r2SCAN+rVV10 run on Mo2C (111) (Pbcn)/NiSi (011) (Pnma) finished: work of separation = 3.78 J/m², shortest distance across = 1.93 Å, contact potential = -0.645 eV
r2SCAN+rVV10 run on InGaSb2 (112) (P-4m2) [zincblende (110)]/AgAlO2 (10-10) (P6_3/mmc) finished: work of separation = 0.807 J/m², shortest distance across = 1.89 Å, interface dipole = 0.241 eV
r2SCAN+rVV10 run on W (111) (Im-3m)/K2O (111) (Fm-3m) (remark: this method failed a lab check: work of separation) finished: work of separation = 2.31 J/m²
r2SCAN+rVV10 run on Pm-3m NdHg(110) on Fd-3m La2Hf2O7(110) (remark: this method failed a lab check: work of separation) finished: work of separation = 1.19 J/m²
r2SCAN+rVV10 run on P6/mmm TaB2(10-11) on Cmcm YGe(001), fit 2 finished: work of separation = 2.01 J/m², shortest distance across = 2.25 Å, contact potential = 1.24 eV
r2SCAN+rVV10 run on ZnWO4 (010) (P2/c)/Al2O3 (01-12) (R-3c) finished: work of separation = 1.79 J/m², shortest distance across = 1.95 Å, interface dipole = -0.787 eV
r2SCAN+rVV10 run on Rh (100) (Fm-3m)/WN (10-12) (P-6m2) finished: work of separation = 5.13 J/m², shortest distance across = 2.35 Å, contact potential = 0.529 eV
r2SCAN+rVV10 run on Cr3C2 (001) (Pnma)/BiInO3 (100) (Pna2_1) (remark: this method failed a lab check: work of separation) finished: work of separation = 2.56 J/m²
r2SCAN+rVV10 run on PbSe (100) (Fm-3m)/As2Te3 (201) (C2/m), coincidence cell 2 finished: work of separation = 0.303 J/m², shortest distance across = 3.27 Å, interface dipole = 0.000603 eV
r2SCAN+rVV10 run on InBi (001) (P4/nmm)/Co2MnSi (111) (Fm-3m) finished: work of separation = 1.54 J/m², shortest distance across = 2.66 Å, contact potential = 0.205 eV
r2SCAN+rVV10 run on Fm-3m CaSe(100) on F-43m YNiBi(100) finished: work of separation = 0.843 J/m², shortest distance across = 2.41 Å, interface dipole = -1.03 eV
r2SCAN+rVV10 run on R-3m RbSmSe2(10-11) on I4/mmm Ba2SnO4(001) finished: work of separation = 0.341 J/m², shortest distance across = 2.62 Å, interface dipole = -0.279 eV
r2SCAN+rVV10 run on P63/mmc MoTe2(0001) on Fm-3m K2Pt(111) finished: work of separation = 0.293 J/m², shortest distance across = 3.42 Å, interface dipole = 1.43 eV
r2SCAN+rVV10 run on TaIr3 (111) (Pm-3m)/K2Pt (111) (Fm-3m) (remark: this method failed a lab check: work of separation) finished: work of separation = 1.87 J/m²
r2SCAN+rVV10 run on Cr (100) (Im-3m)/TiAl3 (001) (I4/mmm) finished: work of separation = 3.00 J/m², shortest distance across = 2.49 Å, contact potential = -0.521 eV
r2SCAN+rVV10 run on IrO2 (110) (P4_2/mnm)/MoP (10-10) (P-6m2) finished: work of separation = 3.13 J/m², shortest distance across = 1.63 Å, contact potential = 0.650 eV
r2SCAN+rVV10 run on CuGaO2 (11-20) (R-3m)/CaH2 (001) (Pnma) finished: work of separation = 1.22 J/m², shortest distance across = 1.59 Å, interface dipole = 1.27 eV
r2SCAN+rVV10 run on Pnma SrZnO2(001) on R3m InSe(0001) finished: work of separation = 0.457 J/m², shortest distance across = 2.95 Å, interface dipole = 0.00917 eV
r2SCAN+rVV10 run on AgAlS2 (101) (I-42d)/NbRuSb (110) (F-43m) finished: work of separation = 1.68 J/m², shortest distance across = 2.45 Å, interface dipole = 0.486 eV
r2SCAN+rVV10 run on AgAuF4 (100) (I4/mcm)/SrTiO3 (100) (Pm-3m) finished: work of separation = 0.961 J/m², shortest distance across = 2.31 Å
r2SCAN+rVV10 run on HfB2 (10-11) (P6/mmm)/ThGe (100) (Fm-3m), coincidence cell 2 finished: work of separation = 2.80 J/m², shortest distance across = 2.36 Å, contact potential = 0.408 eV
r2SCAN+rVV10 run on KH (100) (Fm-3m)/Ta3N5 (001) (Cmcm) finished: work of separation = 1.43 J/m², shortest distance across = 1.84 Å, interface dipole = -2.17 eV
r2SCAN+rVV10 run on Mg2SiO4 (101) (Pnma)/AgIn5Se8 (001) (P-42m) finished: work of separation = 0.669 J/m², shortest distance across = 2.15 Å, interface dipole = -0.204 eV
r2SCAN+rVV10 run on La2O3 (01-11) (P-3m1)/CaIn2P2 (0001) (P6_3/mmc), coincidence cell 2 finished: work of separation = 1.33 J/m², shortest distance across = 2.10 Å, interface dipole = -1.82 eV